First-principles data

Calculations on tetragonal GaInN$_{2}$ (space group P$\bar{4}$m2) with PBE yield an average volume per atom of 14.1 A^3/atom. Calculations on monoclinic MgSiO$_{3}$ (space group C2/m) with rigid-ion Morse (force field) yield a lowest ω$_{opt}$(Γ) (< 0 if imaginary) of -166.5 cm-1.